DFT results

| Crystal | Symmetry | Case | Method | Lowest optical phonon at the zone centre (negative if imaginary) [cm⁻¹] |
|---|---|---|---|---|
| TiMoN | P3m1 | - | SevenNet-l3i5 (machine-learned potential) | 167.5 |
| TiScLa2O6 | P4/mmm, tetragonal | - | MACE-MPA-0 (machine-learned potential) | -193.1 |
| Zn3SeTe2 | Cmc21, orthorhombic | - | Stillinger-Weber (force field) | 56.58 |
| hcp gold | - | -0.5% biaxial strain in the (11-20) plane | optB88-vdW | 37.46 |
| AlIn2SbAs2 | P3m1, trigonal | - | PBEsol | 28.68 |
| ordered Ge0.25Si0.75 | P-4m2, tetragonal | +2.4% biaxial strain in the (100) plane | PET-OMAD-S (machine-learned potential) | 122.3 |
| ordered Si0.5Sn0.5 | Fmmm, orthorhombic | -2.4% biaxial strain in the (010) plane | PET-OMat-S (machine-learned potential) | 70.35 |
| ordered GaTe0.5Se0.5 | R3m, rhombohedral | - | PBE+D3(BJ) | 23.02 |